Mo substituted for Si at the (211) twin boundary of C11b-type MoSi₂ (lowest-energy configuration, 0.85 nm² per antisite atom) was studied in r²SCAN, where its smallest Mo-Si interatomic spacing involving the antisite atom equals 2.61 Å, its shortest Mo-Mo bond length at the antisite atom equals 2.64 Å, its Bader charge on the Mo antisite atom equals 0.43 e, its local magnetic moment (Hirshfeld) on the Mo antisite atom equals 0.00 Bohr magnetons and its Voronoi-partitioned volume per atom for the Mo antisite atom equals 15.3 Å³.